Calculated properties

SiH3CH3* → CH3* + SiH3* on the (100) face of CoSi, Co/Si-terminated, with 3.4 CO nm⁻² preadsorbed, surface cell area 1.17 nm² by rev-vdW-DF2 (remark: this method missed its lab check on clean surfaces' barriers) => activation energy from the adsorbed reactant 1.07 eV, reverse reaction barrier with respect to separately adsorbed products 1.24 eV, apparent activation energy relative to the gas-phase reactant -0.34 eV
HMe-amd adsorbed on Ni/Si-terminated NiSi(010) (axes b < a < c), HMe-amd: N,N'-dimethylacetamidine by detailed balance with unit sticking on r²SCAN+rVV10//rev-vdW-DF2 (remark: the same calculation in rev-vdW-DF2 missed its lab check on binding energies) => log10 k_des(200 °C) in s⁻¹ -8.2, log10 k_des(300 °C) in s⁻¹ -3.3, log10 k_des(400 °C) in s⁻¹ 0.1
regular germanium-germanium bond near the interface of GeO2 on Ge(001), 0.8 Å into the Ge from interface 2, at a site bonded to 3 Ge + 1 O, Fermi level at the VBM of Ge by DFT-HSE06 (remark: one site in one model; not checked against measurements) => formation energy referenced to the neutral as-built site, charge state 0 0.00 eV
SiCl3 on the Ni-terminated (100) surface of δ-Ni2Si (axes b < a < c) bearing 5.7 SiCl species per nm², surface cell area 1.05 nm² by optB88-vdW//rev-vdW-DF2 (remark: the same calculation in rev-vdW-DF2 missed its lab check on clean surfaces; the layer rearranges into a higher form than its reference, and a lower one may exist) => E_f [HCl(g)/SiH4(g)/H2(g) reference] -2.77 eV, ΔΔE_ads vs. clean surface (positive = weaker binding) 1.27 eV
α-Al2O3 [No. 167], lanthanum replacing aluminum neighboring an oxygen vacancy defect (La_Al–Vac_O), charge +1, spin 1/2, about C1 symmetry, nucleus: La with 10 O at 2.15 to 3.00 Å, part of the defect, 2.99 Å from the atom with the most spin by PBEsol on HSE06 geometries (remark: the isotropic part lacks core polarization) => ¹³⁹La isotropic hyperfine coupling constant 511 MHz, anisotropic ¹³⁹La hyperfine coupling constant b (A∥ = a + 2b) 78.0 MHz
Mn diffusion along the (10-11)[1-210] symmetric tilt grain boundary in hcp Ru by DFT-PBEsol (remark: the same calculation in r2SCAN missed its lab check) => energy of Mn in the substitutional position above its ground-state configuration there 0.00 eV, energy of the Mn–vacancy complex on Ru sites above the most stable Mn configuration there 2.11 eV, ΔE of the Mn interstitial or interstitialcy vs. the most stable Mn configuration there 3.97 eV
bare (111)-oriented iridium surface, ordered monolayer of the alcohol C12H26O (R-OH → RO* + ½ H2, R = dodecyl), packing density 3.93 molecules/nm², 1 per supercell by optB88-vdW on rev-vdW-DF2 geometries (remark: not checked against measurements; a thicker slab probably binds a little more strongly) => reaction energy per molecule relative to the uncoated surface and gas-phase molecules (negative = favorable) -1.43 eV
Pd(111) with 3.8 F per nm² on its terrace, etch step *PdF + *F → PdF2(g) (the Pd is an adatom, and takes F from the terrace), 1.05 nm² cell by RPBE//r²SCAN+rVV10 (remark: not checked against measurements; its electronic state is in doubt; the saddle may be that of another motion) => energy barrier -0.01 eV, reverse barrier height referenced to the adsorbed products 0.87 eV
interstitial H near the Si(111)/Si3N4 interface, z = 0.6 Å into a-Si3N4 (z = 0 at interface 1), nearest bonded atoms 1 N at q = +1 and 1 Si at q = -1 by HISS (remark: one site in one model; a metastable level in HSE06; its rebonding leaves an atom further out short of a bond; the same calculation in HSE06 missed its lab check) => Et − Ev (0/-1), Si 0.89 eV
a shorted capacitor of polar (Pca21) Hf0.5Zr0.5O2 (001) between Ti-ended TiN(111) electrodes, 8 cation planes thick, ordered alloy, rock-salt TiN strained to fit the film, abrupt single-domain model, polarization counted from cubic fluorite, with Al in place of the metal of the electrode's first plane at its top interface, at the bottom electrode by PBEsol on r²SCAN+rVV10 geometries (remark: the same calculation in r2SCAN+rVV10 missed its lab check; electrons in the film probably pin an interface's barrier; includes any change in the interface's bonding) => ΔΦB for electrons (P away from electrode − P toward electrode) 0.52 eV
the reaction Si2H6* → SiH3SiH2* + H* on Si-terminated TaSi2(10-12) precovered with 6.5 I per nm², 1.53 nm² cell by harmonic transition-state theory on RPBE//rev-vdW-DF2 (remark: the surface itself rearranges; an adsorbed state may be short-lived; the layer rearranges into a higher form than its reference, and a lower one may exist; the search may have missed a lower arrangement of the layer) => log₁₀(k_−1/s⁻¹), reverse step, per site with θ = 1 for each reacting adsorbate, T = 300 °C 10.3
amorphous InGaZnO_x (In/Ga/Zn molar ratio 3/2/1), O atom (neighbours Ga at 1.91 Å (which has 5 O), In at 2.19 Å (6 O), In at 2.20 Å (5 O), In at 2.23 Å (5 O); 2.5 Å from the defect) at interstitial H (charge -1; as H on metal; nearest metals In at 1.8 Å, In at 2.2 Å, Zn at 2.8 Å, In at 3.2 Å and Ga at 3.4 Å) by LAK ΔSCF on r²SCAN geometries (remark: not checked against measurements; a learned potential made the glass; usually not the lowest form at this charge; without the cell's charged background, about 0.2 eV higher per unit of positive charge) => ΔEB(O 1s) with respect to the pristine-film O average -0.62 eV
HfZrO4 [No. 7], tantalum replacing hafnium (Ta_Hf), polar orthorhombic phase, Hf and Zr in alternate (001) planes, charge -1, spin 1, about C1 symmetry, nucleus: Hf with 7 O at 2.05 to 2.27 Å, 3.53 Å from the atom with the most spin by r²SCAN on HSE06 geometries => net unpaired spin inside the atomic Voronoi polyhedron 0.007 electrons
abstraction RhH(PF3)4(g) + O(g) → Rh(PF3)4(g) + OH(g) by ωB97X-D3(BJ) => molar reaction entropy ΔrS at T = 298 K and p = 1 bar 41.6 J/(mol K), reaction zero-point energy change ΔE_ZPE -0.6 kJ/mol
MgZnO2 [No. 26], silver replacing zinc (Ag_Zn), ordered alloy, at the chemical-potential limit that minimizes the defect formation energy, μ_Ag = 0 eV and μ_Zn = -2.18 eV referenced to the elements by r²SCAN with HSE06 band edges (remark: the host itself is unstable; the chemical potentials are unsure; not checked against measurements) => defect formation energy at the valence band maximum (q = +1) 1.13 eV, defect formation energy at the valence band maximum (q = 0) 2.14 eV, defect formation energy at the valence band maximum (q = -1) 4.12 eV, E_form (EF at midgap) 2.14 eV
wurtzite AlN [P63mc], Hf on Al's site next to Mg on Al's site, charge -1, spin 1/2, about Cs symmetry, nucleus: N with 4 Al at 1.87 to 1.91 Å, 3.66 Å from the atom with the most spin, mean of 2 alike by DFT-HSE06 => ¹⁴N A-tensor eigenvalue of smallest magnitude 14.0 MHz, nitrogen-14 hyperfine interaction tensor eigenvalue with the middle absolute value 14.1 MHz, principal ¹⁴N hyperfine coupling constant of largest magnitude 17.0 MHz, core-polarization correction to the ¹⁴N Fermi-contact hyperfine coupling -0.55 MHz
OH-terminated α-cristobalite SiO2(101) bearing 4.9 single Si–OH groups per square nanometer, Mo atom (bonded to 5 Cl, and to O of the surface) of intact adsorbed MoCl5, θ = 0.61 nm⁻² by r²SCAN ΔSCF on r²SCAN+rVV10 geometries (remark: not checked against measurements; about the mean of a spin-split line; less sure for a transition metal in a compound) => Mo 3d5/2 XPS binding-energy shift relative to Mo bonded to 6 C in gas-phase molybdenum hexacarbonyl 3.41 eV, initial-state part of the Mo 3d5/2 shift (relative to Mo bonded to 6 C in gaseous hexacarbonylmolybdenum) 4.17 eV, final-state (screening) part of the Mo 3d5/2 shift (relative to Mo bonded to 6 C in gaseous hexacarbonylmolybdenum) -0.76 eV
interstitial C near the interface of nitrided SiO2 on 4H-SiC(11-20), 2.3 Å into the 4H-SiC from interface 2, bonded to 1 C + 1 N + 1 Si at charge +2, bonded to 4 Si at charge -1, Fermi level at the VBM of 4H-SiC, against graphite by HISS (remark: one site in one model; its depth differs with its charge; not checked against measurements) => formation energy (q = +2) 3.16 eV
indium zinc oxide (amorphous, 1 In per 5 Zn), O atom (bonded to 1 In and 3 Zn; 3.61 Å from the defect) at an O vacancy with one H 2.3 Å away (charge -1; as H on metal; the missing O was bonded to 1 In and 4 Zn; the metals nearest to the vacant site are Zn at 1.5 Å, Zn at 1.7 Å, Zn at 2.0 Å, Zn at 2.4 Å and In at 2.4 Å) by DFT-r2SCAN (remark: not checked against measurements; a learned potential made the glass; it may ionize in a larger cell; metals trap two of the electrons, and in HSE06 such forms are almost never as stable as charge +1; without the cell's charged background, about 0.2 eV higher per unit of positive charge; with the core hole its sign may differ) => initial-state O 1s core-level shift (CLS) from the mean O binding energy in the defect-free film -0.14 eV, defect-induced initial-state shift in the O 1s binding energy of the same atom -0.13 eV
NbN [P-6m2], C trapped at a vacancy of Nb by DFT-r2SCAN (remark: not checked against measurements) => log10 of the vacancy concentration per host atom required to trap 50% of the C at 100 °C -29.6, log10 of the vacancy concentration per host atom required to trap 50% of the C at 400 °C -16.5, log10 of the vacancy concentration per host atom required to trap 50% of the C at 800 °C -10.5
reaction Ni(EtCp)2(g) + 5 chd(g) → Ni(s) + 2 EtCpH(g) + 5 C6H6(g) + 4 H2(g), EtCpH: 1-ethylcyclopentadiene, chd: 1,3-cyclohexadiene by ωB97M(2) with measured sublimation enthalpies (remark: the same calculation in ωB97M-V missed its lab check) => ΔH_298K for the reaction -1.06 eV
the aqueous cleavage of the In-As bond of In(OH)2(H2O)-AsH2 (a cluster model of InAs) by HF2⁻, 3 further explicit waters, etchant at 1 mol/L, a path on which the metal first binds the new group by ωB97M-V/SMD//B3LYP-D4 (remark: this method missed its lab check; includes the metal's uptake of water; the metal may hold too few waters) => relative Gibbs energy of intermediate 1 (bond intact, new group other than H2O on the metal center, 25 °C, separated reactants = 0) -28.8 kJ/mol, ΔG(TS3, In–F formation) vs. separated reactants at 25 °C 43.9 kJ/mol
ZrSi2 [No. 63], interstitial carbon (C_i), a further low-energy site, C surrounded by 3 Si and 2 Zr, offset 1.83 Å from the closest undisplaced Si position by r²SCAN+rVV10 on rescaled r²SCAN geometries (remark: not checked against measurements) => energy relative to the most stable r2SCAN site (C with 3 Si and 2 Zr neighbors) excluding zero-point energy 0.13 eV
monoclinic HfO2 [P21/c], Sr on Hf's site next to interstitial Li, in its lowest form at each charge by DFT-HSE06 (remark: not checked against measurements) => lowest principal value of the force dipole tensor at defect charge q = -1, Fermi level at the top of the valence band (positive when it dilates the crystal) 15.6 eV, median eigenvalue of Pij for q = -1 and EF = Ev (positive = lattice expansion) 18.2 eV, maximum principal elastic dipole, charge -1, EF − E_VBM = 0 (positive for expansion) 30.2 eV
bare Rh(111) facet, reaction Ta(NMe2)5 → Ta(NMe2)4* + NMe2* (dissociative adsorption), 0.99 nm² surface cell by r²SCAN+rVV10 (remark: crowded by its periodic images; r2SCAN+rVV10's magnetism here may be an artefact) => transition-state Bader charge of the reacting Ta atom 2.35 e, transition-state Bader charge of the reacting N atom -1.02 e
rhombohedral YOF [No. 166], rhenium replacing yttrium (Re_Y) by DFT-HSE06 (remark: spin-orbit coupling matters here, and is left out; less sure for a partly filled d or f shell; the carriers may be the host's own; a charge may not be stable; the host's gap may be too narrow) => transition level (4+/3+) above Ev 1.03 eV, transition level (4+/3+) below Ec 5.61 eV
surface reaction SiH3CH3* → SiH2CH3* + H* on CsCl-type RuSi (110), Ru/Si-terminated, carrying 14.4 Si per nm² beforehand, surface cell area 0.97 nm² by harmonic transition-state theory on rev-vdW-DF2 (remark: this method missed its lab check on clean surfaces' barriers) => 200 °C forward rate constant, log10(k/s⁻¹) 3.7, 300 °C forward rate constant, log10(k/s⁻¹) 5.0, 400 °C forward rate constant, log10(k/s⁻¹) 5.9, log10 of the reactive sticking probability at 300 °C -7.4
beryllium- and germanium-codoped wurtzite GaN, with 12.5% and 12.5% of cation sites occupied, respectively, fully relaxed, single Ga36Be6Ge6N48 SQS by DFT-HSE06 (remark: not checked against measurements) => ε⊥(0) relative to c at fixed strain 9.63, static dielectric tensor component ε33 at fixed strain 10.82
reaction Al(CH3CH(CH2)CH3)* → Al* + CH3CH(CH2)CH3* on Al/Cu-terminated θ-CuAl2(101) by optB88-vdW//rev-vdW-DF2 (remark: the same calculation in rev-vdW-DF2 missed its lab check) => activation energy from the adsorbed reactant 0.78 eV
P/Ti(0001), P coverage 1.9 atoms/nm², lowest-energy site by r²SCAN+rVV10 on rescaled rev-vdW-DF2 geometries (remark: the same calculation in rev-vdW-DF2 missed its lab check on pure metals; magnetic, but relaxed without spin) => adsorption energy for PH3(g) + * → P* + 3/2 H2(g) (negative if exothermic) -2.52 eV
indium gallium oxide (amorphous, 3 In per 1 Ga), In atom (bonded to 5 O and 1 H; to 6 O without the defect; 2.36 Å from the defect) at an O vacancy with one H 3.6 Å away (charge -1; as H on metal; the missing O was bonded to 3 In and 1 Ga; the metals nearest to the vacant site are Ga at 1.3 Å, In at 1.7 Å, In at 2.6 Å, In at 2.6 Å and In at 3.7 Å) by LAK on r²SCAN geometries (remark: such values missed their lab check, which had only other elements; a learned potential made the glass; metals trap two of the electrons, and in HSE06 such forms are almost never as stable as charge +1) => ¹¹⁵In quadrupolar coupling constant C_Q 168 MHz
amorphous InGaZnO_x (In/Ga/Zn molar ratio 1/1/2), Zn atom (neighbours O at 1.92, 1.94 and 2.07 Å; H at 1.62 Å; nearest metal Zn at 2.73 Å; 1.62 Å from the defect) at an O vacancy holding one H (charge -1; as H on metal; the missing O was bonded to 1 In, 1 Ga and 2 Zn; nearest metals In at 2.0 Å, Zn at 2.0 Å, Zn at 2.1 Å, Ga at 2.2 Å and Zn at 3.4 Å) by HSE06 ΔSCF on r²SCAN geometries (remark: not checked against measurements; a learned potential made the glass; metals trap two of the electrons, and in HSE06 such forms are almost never as stable as charge +1; without the cell's charged background, about 0.2 eV higher per unit of positive charge) => ΔEB(Zn 2p) with respect to the pristine-film Zn average 0.19 eV